## (101) surface of α-cristobalite SiO<sub>2</sub> with an areal chlorine density of 4.9 nm⁻², reaction HfCl4 → HfCl3* + Cl* (opening one of the surface's Si-O bonds), surface cell area 1.63 nm², p = 10 Pa
transition-state theory on rev-vdW-DF2//r²SCAN+rVV10 results
remark: this method missed its lab check on sticking probabilities
Arrhenius E<sub>a</sub> of the reaction from the adsorbed state at 250 °C: 2.43 eV
log10 of the rate constant from the adsorbed state in s⁻¹ at 250 °C: -11.8
log10(k<sub>rev</sub>/s⁻¹) at 250 °C: 7.0
log10 of the one-way (forward) rate per site in s⁻¹ at 250 °C, with no reverse reaction: -22.5

## TiN(111), with a full layer of O in the places of the next N, and H on one O in three, reaction O-H* + MoCl5 → O-MoCl4* + HCl, 0.93 nm² cell, gas at 10 Pa
transition-state theory on rev-vdW-DF2//r²SCAN+rVV10 results
remark: this method missed its lab check on sticking probabilities; includes a rearrangement of the surface; the saddle may be that of another motion
Arrhenius E<sub>a</sub> of the reaction from the adsorbed state at 250 °C: 0.77 eV
log10 of the rate constant from the adsorbed state in s⁻¹ at 250 °C: 6.7

## a-Al<sub>2</sub>O<sub>3</sub> (7.2 OH/nm²), reaction O-[C2H6ClSi]* + MoO2Cl2 → O-MoO2Cl* + [C2H6ClSi]Cl at a full inhibitor layer of dichlorodimethylsilane (bound by SiMe2Cl2 + H* → SiC2H6Cl* + HCl; 3.6 per nm²), surface cell area 1.11 nm², p = 10 Pa
transition-state theory on optB88-vdW//r²SCAN+rVV10 results
remark: not checked against measurements; one patch of a glass that a learned potential made; the slab has a lower form; with estimated vibrations
Arrhenius E<sub>a</sub> of the reaction from the adsorbed state at 400 °C: 2.15 eV
log10 of the rate constant from the adsorbed state in s⁻¹ at 400 °C: -3.7
log10(k<sub>rev</sub>/s⁻¹) at 400 °C: 8.7
log10 of the reaction probability per surface collision at 400 °C: -17.2

## bare (0001) face of ruthenium, reaction HfCp(NMe2)3 → C11H22HfN3* + H* (by C-H scission; HfCp(NMe2)3 = (cyclopentadienyl)tris(dimethylamido)hafnium) at a full inhibitor layer of ethanol (bound by EtOH → C2H5O* + ½ H2; 5.7 per nm²), surface cell area 1.57 nm², p = 10 Pa
transition-state theory on rev-vdW-DF2//r²SCAN+rVV10 results
remark: not checked against measurements; an unconfirmed saddle; the inhibitors move aside, over an unknown barrier; with estimated vibrations
Arrhenius E<sub>a</sub> of the reaction from the adsorbed state at 250 °C: 1.61 eV
log10 of the rate constant from the adsorbed state in s⁻¹ at 250 °C: -7.2
log10 of the reaction probability per surface collision at 250 °C: -22.0

## bare (111) face of copper, reaction Ru(tmm)(CO)3 → Ru(tmm)(CO)2* + CO* (Ru(tmm)(CO)3 = tricarbonyl(trimethylenemethane)ruthenium) at a full inhibitor layer of hexafluoroacetylacetone (enol) (bound by Hhfac → C5HO2F6* + ½ H2; 2.7 per nm²), surface cell area 1.48 nm², p = 10 Pa
transition-state theory on optB88-vdW//r²SCAN+rVV10 results
remark: not checked against measurements; a higher saddle may lie on the way; from a constrained structure, not a true saddle; the inhibitors move aside, over an unknown barrier; with estimated vibrations
Arrhenius E<sub>a</sub> of the reaction from the adsorbed state at 250 °C: 2.13 eV
log10 of the rate constant from the adsorbed state in s⁻¹ at 250 °C: -7.5
log10 of the one-way (forward) rate per site in s⁻¹ at 250 °C, with no reverse reaction: -16.9

## amorphous Si3N4 with 4.3 NH2 and 4.3 NH per nm², reaction Si(OH)(OtBu)3 → C12H27O4Si* + H* (by O-H scission, opening one of the surface's Si-N bonds; Si(OH)(OtBu)3 = tris(tert-butoxy)(hydroxy)silane), 1.16 nm² cell, gas at 10 Pa
transition-state theory on r²SCAN+rVV10 results
remark: this method missed its lab check on sticking probabilities; a lower path may exist; crowded by its periodic images; its edge-sharing tetrahedra may be unusually reactive; one patch of a glass that a learned potential made; the slab has a lower form
Arrhenius E<sub>a</sub> of the reaction from the adsorbed state at 250 °C: 0.90 eV
log10(ν / s⁻¹) of the reaction out of the adsorbed state at 250 °C: 12.6
log10 of the rate constant from the adsorbed state in s⁻¹ at 250 °C: 4.0
log10(k<sub>rev</sub>/s⁻¹) at 250 °C: 0.9
log10 of the one-way (forward) rate per site in s⁻¹ at 250 °C, with no reverse reaction: 1.5

## bare (110) face of tungsten, reaction HfCl4 → HfCl3* + Cl* at a full inhibitor layer of butylamine (bound by BuNH2 → C4H10N* + ½ H2; 6.1 per nm²), surface cell area 1.48 nm², p = 10 Pa
transition-state theory on rev-vdW-DF2//r²SCAN+rVV10 results
remark: not checked against measurements; a higher saddle may lie on the way; from a constrained structure, not a true saddle; the top may be a constrained point on the way into the layer; with estimated vibrations
Arrhenius E<sub>a</sub> of the reaction from the adsorbed state at 250 °C: 3.46 eV
log10 of the rate constant from the adsorbed state in s⁻¹ at 250 °C: -21.6
log10(k<sub>rev</sub>/s⁻¹) at 250 °C: 0.0
log10 of the one-way (forward) rate per site in s⁻¹ at 250 °C, with no reverse reaction: -32.2

## bare (110) face of molybdenum, reaction MoCl5 → MoCl4* + Cl* at a full inhibitor layer of benzenethiol (bound by PhSH → C6H5* + S* + ½ H2; 2.0 per nm²), less one molecule per cell,, surface cell area 1.54 nm², p = 10 Pa
transition-state theory on r²SCAN+rVV10 results
remark: not checked against measurements; from a constrained structure, not a true saddle; with estimated vibrations
Arrhenius E<sub>a</sub> of the reaction from the adsorbed state at 400 °C: 0.02 eV
log10(ν / s⁻¹) of the reaction out of the adsorbed state at 400 °C: 13.2
log10 of the rate constant from the adsorbed state in s⁻¹ at 400 °C: 13.1
log10 of the one-way (forward) rate per site in s⁻¹ at 400 °C, with no reverse reaction: 4.1

## bare Pt(111), reaction Ru(dmbd)(CO)3 → Ru(dmbd)(CO)2* + CO* (Ru(dmbd)(CO)3 = tricarbonyl(2,3-dimethylbutadiene)ruthenium), 1.07 nm² cell, gas at 10 Pa
transition-state theory on r²SCAN+rVV10 results
remark: this method missed its lab check on sticking probabilities; its electronic state is in doubt; the adsorbed molecule has a nearly broken bond
Arrhenius E<sub>a</sub> of the reaction from the adsorbed state at 250 °C: 0.12 eV
log10(ν / s⁻¹) of the reaction out of the adsorbed state at 250 °C: 12.9
log10 of the rate constant from the adsorbed state in s⁻¹ at 250 °C: 11.8

## hydroxylated m-ZrO<sub>2</sub>(-111), bridging OH coverage 4.5 nm⁻², reaction O-H* + HfI4 → O-HfI3* + HI, surface cell area 1.33 nm², p = 10 Pa
transition-state theory on r²SCAN+rVV10 results
remark: this method missed its lab check on sticking probabilities; a lower path may exist; includes a rearrangement of the surface; other bonds change too
Arrhenius E<sub>a</sub> of the reaction from the adsorbed state at 250 °C: 1.12 eV
log10(ν / s⁻¹) of the reaction out of the adsorbed state at 250 °C: 13.2
log10 of the rate constant from the adsorbed state in s⁻¹ at 250 °C: 2.4

## a-HfO<sub>2</sub> (6.7 OH/nm²), reaction Ru(tmm)(CO)3 → Ru(tmm)(CO)2* + CO (Ru(tmm)(CO)3 = tricarbonyl(trimethylenemethane)ruthenium) at a full inhibitor layer of aniline (bound by aniline + OH* → C6H6N* + H2O; 4.2 per nm²), less one molecule per cell,, surface cell area 1.19 nm², p = 10 Pa
transition-state theory on r²SCAN+rVV10 results
remark: not checked against measurements; from a constrained structure, not a true saddle; one patch of a glass that a learned potential made; with estimated vibrations
Arrhenius E<sub>a</sub> of the reaction from the adsorbed state at 250 °C: 2.39 eV
log10(ν / s⁻¹) of the reaction out of the adsorbed state at 250 °C: 13.2
log10 of the rate constant from the adsorbed state in s⁻¹ at 250 °C: -9.8
log10 of the reaction probability per surface collision at 250 °C: -22.9

## amorphous MoO3 with 4.1 OH per nm² (a model of molybdenum's native oxide), reaction [C2H3O2]* + Hf(NMe2)4 → NMe2* + [C2H3O2]Hf(NMe2)3* (Hf(NMe2)4 = tetrakis(dimethylamido)hafnium) at a full inhibitor layer of acetic acid (bound by AcOH + OH* → C2H3O2* + H2O; 4.1 per nm²), 1.46 nm² cell, gas at 10 Pa
transition-state theory on HSE06-D3(BJ)//r²SCAN+rVV10 results
remark: not checked against measurements; a lower path may exist; from a constrained structure, not a true saddle; includes a rearrangement of the surface; one patch of a glass that a learned potential made; the reference layer relaxed to a lower form; with estimated vibrations
Arrhenius E<sub>a</sub> of the reaction from the adsorbed state at 250 °C: 0.92 eV
log10 of the rate constant from the adsorbed state in s⁻¹ at 250 °C: 3.8